Calculated properties

Ca2Gd2O5 in Pbam was studied in r2SCAN, where its calculated Eg^dir equals 3.71 eV.
Within r2SCAN, orthorhombic CaIrTe3 in Cmcm (without spin polarization) is found to have a density of 7.86 g/cc, a cohesive energy (E_coh) of 3.96 eV/atom and an electronic DOS g(EF) of 0.403 per eV per atom.